DFT results

cubic AgCr$_4$HgSe$_8$ (space group F$\bar{4}$3m) by PET-OMat-S (machine-learned potential) (remark: without LO-TO splitting) -> top optical phonon 277 cm-1
Mo3IrN (space group Pm-3m) by DFT-r2SCAN (remark: without LO-TO splitting) -> top optical phonon 630 cm-1
cubic AlCo$_4$Nb (space group F$\bar{4}$3m) by PET-OMat-S (machine-learned potential) (remark: without LO-TO splitting) -> top optical phonon 386 cm-1
tetragonal AuIn$_3$Ti$_4$ (space group P4/mmm) by DFT-PBEsol (remark: without LO-TO splitting) -> top optical phonon 240 cm-1
rhombohedral Co$_3$IrTaTi (space group R3m) by PET-OMat-S (machine-learned potential) (remark: without LO-TO splitting) -> top optical phonon 353 cm-1
HfZr2NiSi4 (space group Pm) by MACE-MPA-0 (machine-learned potential) (remark: without LO-TO splitting) -> top optical phonon 395 cm-1
Hf3Nb3Pt2 (space group Pmm2) by DFT-PBEsol (remark: without LO-TO splitting) -> top optical phonon 283 cm-1
hexagonal Hg$_2$U (space group P6/mmm) by DFT-r2SCAN (remark: doubtful; without LO-TO splitting) -> top optical phonon 113 cm-1